Simulation summary

1. reaction H2O + Ge(OH)(SiH3)3 → Ge(OH)2(SiH3)2 + SiH4 in aqueous solution, 1 M undissociated species in pure water, implicit solvent only: DLPNO-CCSD(T)/CBS//B3LYP-D4 plus ωB97M-V/SMD solvation (remark: checked against only a few measurements) Gibbs energy of reaction at 25 °C -18.8 kJ/mol
2. aqueous reaction Si(NH2)3(N(SiH3)2) + H3PO4 → Si(NH2)3(OP(O)(OH)2) + SiH3(NHSiH3), 1 M undissociated species in pure water, implicit solvent only: LC-ωPBE-D3(BJ)/SMD//B3LYP-D4 (remark: checked against only a few measurements) Gibbs energy of reaction at 25 °C -76.0 kJ/mol
3. reaction H2O + Ge(SiH3)(OSiH3)3 → Ge(OH)(OSiH3)3 + SiH4 in aqueous solution, 1 M undissociated species in pure water, implicit solvent only: PBE0-D3(BJ)/SMD//B3LYP-D4 (remark: checked against only a few measurements) Gibbs energy of reaction at 25 °C -9.8 kJ/mol
4. reaction HF + SiH(SiH3)2(OSiH3) → SiF(SiH3)2(OSiH3) + H2 in aqueous solution, 1 M undissociated species in pure water, implicit solvent only: r²SCAN-D4/SMD//B3LYP-D4 (remark: checked against only a few measurements; the continuum hydrates HF too weakly) Gibbs energy of reaction at 25 °C -110.8 kJ/mol
5. the aqueous reaction H3PO4 + GaCl2(AsH2)(H2O) → P(O)(OH)2(OGaCl2(H2O)) + AsH3, undissociated molecules at 1 mol/L in pure water, no explicit solvent: PBE0-D3(BJ)/SMD//B3LYP-D4 (remark: checked against only a few measurements) Gibbs energy of reaction at 25 °C -19.3 kJ/mol
6. reaction CH3C(O)OOH + SiF(OH)2(SiH3) → CH3COOH + SiF(OH)2(OSiH3) in aqueous solution, 1 M undissociated species in pure water, implicit solvent only: PBE0-D3(BJ)/SMD//B3LYP-D4 (remark: checked against only a few measurements) Gibbs energy of reaction at 25 °C -520.2 kJ/mol
7. reaction CH3C(O)OOH + GeH2(OH)(SnH3) → CH3COOH + GeH2(OH)(OSnH3) in aqueous solution, 1 M undissociated species in pure water, implicit solvent only: DLPNO-CCSD(T)/CBS//B3LYP-D4 plus ωB97M-V/SMD solvation (remark: checked against only a few measurements) Gibbs energy of reaction at 25 °C -371.9 kJ/mol
8. reaction HF + SiH(GeH3)3 → SiHF(GeH3)2 + GeH4 in aqueous solution, 1 M undissociated species in pure water, implicit solvent only: ωB97M-V/SMD//B3LYP-D4 (remark: checked against only a few measurements; the continuum hydrates HF too weakly) Gibbs energy of reaction at 25 °C -82.4 kJ/mol, electronic energy of reaction -71.8 kJ/mol
9. reaction H2O2 + SiH(SiH3)3 → SiH(OOH)(SiH3)2 + SiH4 in aqueous solution, 1 M undissociated species in pure water, implicit solvent only: DLPNO-CCSD(T)/CBS//B3LYP-D4 plus ωB97M-V/SMD solvation (remark: checked against only a few measurements) Gibbs energy of reaction at 25 °C -40.9 kJ/mol
10. the aqueous reaction NH2OH + Si(NH2)(NHSiH3)3 → NH3 + Si(ONH2)(NHSiH3)3, undissociated molecules at 1 mol/L in pure water, no explicit solvent: r²SCAN-D4/SMD//B3LYP-D4 (remark: checked against only a few measurements) Gibbs energy of reaction at 25 °C -42.2 kJ/mol
11. formation of S(O)2(OH)(OGa(OH)2(H2O)) and AsH3 from H2SO4 and Ga(OH)2(AsH2)(H2O) in water, 1 M undissociated species in pure water, implicit solvent only: DLPNO-CCSD(T)/CBS//B3LYP-D4 plus ωB97M-V/SMD solvation (remark: checked against only a few measurements) Gibbs energy of reaction at 25 °C -53.2 kJ/mol
12. reaction CH3C(O)OOH + Si(OH)3(SiH2OH) → CH3COOH + Si(OH)3(OSiH2OH) in aqueous solution, 1 M undissociated species in pure water, implicit solvent only: LC-ωPBE-D3(BJ)/SMD//B3LYP-D4 (remark: checked against only a few measurements) Gibbs energy of reaction at 25 °C -574.6 kJ/mol
13. the aqueous reaction H3PO4 + Ge(OH)3(SGeH3) → P(O)(OH)2(OGe(OH)3) + SH(GeH3), undissociated molecules at 1 mol/L in pure water, no explicit solvent: DLPNO-CCSD(T)/CBS//B3LYP-D4 plus ωB97M-V/SMD solvation (remark: checked against only a few measurements) Gibbs energy of reaction at 25 °C 9.7 kJ/mol
14. aqueous reaction H7F2N3Si3 (SMILES F[Si]1(F)N[SiH2]N[SiH2]N1) + H2O → SiF2(OH)(NHSiH2NHSiH2NH2), 1 M undissociated species in pure water, implicit solvent only: DLPNO-CCSD(T)/CBS//B3LYP-D4 plus ωB97M-V/SMD solvation (remark: checked against only a few measurements) Gibbs energy of reaction at 25 °C -24.8 kJ/mol
15. the aqueous reaction HF + GeH2(GeH3)2 → GeHF(GeH3)2 + H2, undissociated molecules at 1 mol/L in pure water, no explicit solvent: r²SCAN-D4/SMD//B3LYP-D4 (remark: checked against only a few measurements; the continuum hydrates HF too weakly) Gibbs energy of reaction at 25 °C -31.8 kJ/mol
16. aqueous-phase reaction of In(OH)2(OInF(OH)(H2O))(H2O) with HF to give InF2(OH)(H2O) and In(OH)3(H2O), 1 M undissociated species in pure water, implicit solvent only: ωB97M-V/SMD//B3LYP-D4 (remark: checked against only a few measurements; the continuum hydrates HF too weakly) Gibbs energy of reaction at 25 °C -1.0 kJ/mol, electronic energy of reaction 25.1 kJ/mol